Simulation summary

ZrBi(001) (#129), d_slab = 6.3 Å by DFT-LDA → workfunction 4.68 eV
Zr₅Ni₂(100) (#15), d_slab = 7.6 Å by DFT (PBEsol) → workfunction 3.05 eV
NbAu (Cmme), (100) surface, 5.4 Å film by r²SCAN+D3(BJ) → workfunction 4.24 eV
MoGeSi(100) (#129), d_slab = 5.1 Å by HISS → workfunction 4.56 eV
AuHgS(001) (#12), d_slab = 6.5 Å by DFT-LDA (remark: doubtful) → workfunction 5.09 eV
MoAs (molybdenum monoarsenide) (#187), (11-20) surface plane, d_slab = 8.3 Å by HSE06 hybrid DFT → workfunction 4.61 eV
SrAu2ZnSn (I-4m2), (100) surface, 4.4 Å film by SG4 → workfunction 3.53 eV
MoPtNi₂(100) (#119), d_slab = 7.3 Å by r²SCAN+rVV10 → workfunction 5.12 eV
Hf₂Co₄Ga₃(010) (#12), d_slab = 8.6 Å by DFT (PBEsol) → workfunction 4.37 eV
AsP₃ (#6), isolated sheet, 4 layers thick by HSE12 (remark: doubtful) → workfunction 4.07 eV
Ta₆Cr₅Mn(001) (#71), d_slab = 6.5 Å by r²SCAN+SOC → workfunction 4.63 eV
ZrGa₂Al₃, film with its surfaces parallel to the (001) planes, around 12 Å in thickness, indices relative to the ordered structure's axes, outermost Al exchanged for Ge by HISS → workfunction 4.16 eV